First-principles data

With PBEsol on rescaled r2SCAN geometries, we obtain for a self-supporting film (orientation (110), thickness 0.73 nm) of metallic silver (Fm-3m) (5 atomic layers) a density of states at the Fermi level of 0.275 states/(eV atom).

Calculations on randomly located titanium vacancy defects (V_Ti) in titanium monosilicide (Pnma) (6.2 per 100 lattice sites, or 12% of the Ti sites) with r2SCAN on PBEsol geometries yield a density of states at the Fermi level of 0.49 states/(eV atom).